Computed values

Q: What does r2SCAN meta-GGA give for the asymmetric 85° grain boundary (3 2 -5)/(-2 1 -13) in D023 Al3Zr?
A: The ΔV/A is 0.17 Å, the minimum Al-Al internuclear distance is 2.52 Å, the minimum Al-Zr distance is 2.72 Å and the minimum Zr-Zr internuclear distance is 3.01 Å.

Q: What does r2SCAN meta-GGA give for the asymmetric 22.6° grain boundary (13 -11 3)/(7 13 -9) (Σ13) in fluorite CoSi2?
A: The ΔV/A is 0.08 Å, the minimum Si-Si internuclear distance is 2.36 Å, the minimum Si-Co distance is 2.14 Å and the minimum Co-Co internuclear distance is 2.57 Å.

Task: estimate the r2SCAN meta-GGA result for the planar fault with fault vector ≈ [0.7 -0.7 0.5] obtained by relaxing the 1/2[1 -1 1](1 1 0) APB in CsCl-type RhAl (remark: it slid to another displacement vector as it relaxed).
Answer: ΔV/A 0.20 Å, minimum Al-Al internuclear distance 2.85 Å, minimum Al-Rh distance 2.52 Å and minimum Rh-Rh internuclear distance 2.93 Å

Task: estimate the r2SCAN meta-GGA result for the 47° (1 -1 0)/(-1 -5 2) asymmetric grain boundary in θ-CuAl2.
Answer: ΔV/A -0.06 Å, minimum Al-Al internuclear distance 2.52 Å, minimum Al-Cu distance 2.37 Å and minimum Cu-Cu internuclear distance 2.39 Å

Task: estimate the r2SCAN meta-GGA result for the asymmetric 43.1° grain boundary (3 -15 5)/(13 -9 3) (Σ37) in fcc Cu.
Answer: ΔV/A 0.30 Å and minimum Cu-Cu internuclear distance 2.28 Å

Task: estimate the r2SCAN meta-GGA result for the asymmetric 43.2° grain boundary (5 -8 4)/(-10 -2 1) (Σ35) in bcc W.
Answer: ΔV/A 0.27 Å and minimum W-W internuclear distance 2.47 Å

Q: What does r2SCAN meta-GGA give for an asymmetric 41° grain boundary in hexagonal close-packed ruthenium with boundary planes (1 0 -1 -2)/(-1 6 -5 -16)?
A: The ΔV/A is 0.31 Å and the minimum Ru-Ru internuclear distance is 2.30 Å.

Task: estimate the r2SCAN meta-GGA result for the asymmetric 35.4° grain boundary (1 -4 1)/(-11 -4 5) (Σ27) in CsCl-type IrAl.
Answer: ΔV/A 0.54 Å, minimum Al-Al internuclear distance 2.65 Å, minimum Al-Ir distance 2.35 Å and minimum Ir-Ir internuclear distance 2.71 Å

Q: What does r2SCAN meta-GGA give for the asymmetric 48.2° grain boundary (5 -7 1)/(-1 -1 1) (Σ15) in CsCl-type NiAl?
A: The ΔV/A is 0.32 Å, the minimum Al-Al internuclear distance is 2.54 Å, the minimum Al-Ni distance is 2.28 Å and the minimum Ni-Ni internuclear distance is 2.28 Å.

Q: What does r2SCAN meta-GGA give for the asymmetric 61.9° grain boundary (1 -5 5)/(-7 -1 1) (Σ17) in fcc Rh?
A: The ΔV/A is 0.18 Å and the minimum Rh-Rh internuclear distance is 2.51 Å.

Q: What does r2SCAN meta-GGA give for the asymmetric 46.4° grain boundary (12 -11 5)/(16 -3 -5) (Σ29) in fcc Ir?
A: The ΔV/A is 0.34 Å and the minimum Ir-Ir internuclear distance is 2.44 Å.

Task: estimate the r2SCAN meta-GGA result for the asymmetric 51.7° grain boundary (6 -8 5)/(2 0 -1) (Σ25) in CsCl-type RuAl.
Answer: ΔV/A 0.28 Å, minimum Al-Al internuclear distance 2.48 Å, minimum Al-Ru distance 2.37 Å and minimum Ru-Ru internuclear distance 2.46 Å